First-principles data

[HSE06] InSe, two-dimensional (2D) nanosheet: calculated band gap = 2.57 eV
[LDA] Ga7Te10 [R32], at 6 GPa: electron effective mass = 0.31 m_e
[rSCAN] LaYAl2O6 [I-42m, no. 121], (001) in-plane biaxial strain of -0.5%: calculated band gap = 4.11 eV
[PBEsol] PdRu3 [Pm-3m, no. 221]: volumetric mass density = 12.52 g/cm³, mean distance to the closest neighbouring atom = 2.678 angstrom, lattice constant a = 3.787 angstrom, ⟨d⟩ from the Pd site to its 12 NNs = 2.678 angstrom
[PBEsol] AlGaPN [Pm, no. 6]: V/N = 14.9 Å^3/atom
[AM05] AgPd [P3m1, no. 156], (11-20) in-plane biaxial strain of +1.2%: density of electronic states g(E) within roughly 0.2 eV on either side of the Fermi level = 0.710 states/eV per atom, average v_F = 4.447 10⁵ m/s, energy difference ΔE with respect to the unstrained lattice = 3.280 meV/atom, mean in-plane stress σ_∥ (positive = tensile) = 2.746 GPa
[GLLB-SC] GeSi2N4 [Cc, no. 9], -2% strain applied along the [001] axis: calculated lowest direct band-gap energy E_dir = 5.353 eV
[PBE] cubic K2PtBr6 [Fm-3m, no. 225], shear strain of +2.4% between the [110] and [001] directions: energy difference ΔE with respect to the unstrained lattice = 0.381 meV/atom, σ_shear = 0.155 GPa